DFT results

## wurtzite indium(III) nitride, (10-10) face, film thickness 12.2 Å
LDA results
valence band maximum below the vacuum level: 5.39 eV

## Bi$_2$OS$_2$, free-standing 2D crystal
HSE06+D3(BJ) results
valence band maximum below the vacuum level: 5.87 eV

## tetragonal ordered In₀.₂₅Ga₀.₂₅Al₀.₅N (100) surface (No. 82), film 6.8 angstroms in thickness
LDA results
valence band maximum below the vacuum level: 4.99 eV

## Mo$_4$Se$_7$S (#160), free-standing 2D crystal, 1L
LDA results
remark: doubtful
valence band maximum below the vacuum level: 5.77 eV